a-InGaO (In:Ga = 2:1), In atom (bonded to 6 O; 3.02 Å from the defect) at interstitial H (charge -1; as H on metal; nearest metals In at 1.8 Å, In at 1.9 Å, In at 2.9 Å, In at 3.0 Å and Ga at 3.7 Å) | HSE06 on r²SCAN geometries (remark: such values missed their lab check, which had only other elements; a learned potential made the glass; usually not the lowest form at this charge) | ¹¹⁵In quadrupole coupling C_Q (eQV_zz/h) 183 MHz